Compound & Space group & Method & Volume [Å³ per atom] \\
\hline
ReSnO$_5$ & Amm2, No. 38 & GGA-PBEsol & 13.9 \\